Calculated properties

CsF2Fr2H in #12 by r2SCAN+D3(BJ)-ATM (remark: doubtful: it includes the strain energy of another functional's geometry) → enthalpy of mixing ΔH_mix from the P-3m1 end members Fr3HF2 and Cs3HF2 1.144 meV/atom